First-principles data

Formula & Space group & Case & Theory & Remark & Result \\
\hline
CaCu3V4O12 & Im-3 & - & DFT-r2SCAN & - & formation enthalpy -2.20 eV per atom \\
Sr$_6$C & Pnma, No. 62 & - & r2SCAN+D3 & the magnetic order is undecided & net magnetic moment μ 0.04 μ_B/atom \\
YMnFeO$_4$ & P2$_1$/c, No. 14 & - & DFT-HSE06 & - & average volume per atom 12.8 Å³ per atom \\
Cs$_8$Pb$_7$SnO$_{12}$ & Pm, No. 6 & - & DFT-HSE06 & - & computed VBM–CBM gap 3.07 eV \\
Nb6AuBi & Pmma & - & DFT-r2SCAN & - & formation enthalpy 0.02 eV per atom \\
HgIn$_2$TiS$_6$ & I4$_1$/amd, No. 141 & (112) slab & r2SCAN+rVV10 & - & specific surface energy 0.43 J/m^2 \\
Hf$_2$CO$_2$ & P$\bar{3}$m1, No. 164 & - & r2SCAN+rVV10 & - & formation enthalpy -2.61 eV per atom \\
Th2As2S & Pnma & - & r2SCAN+rVV10 & - & net magnetic moment μ 0.00 μ_B/atom \\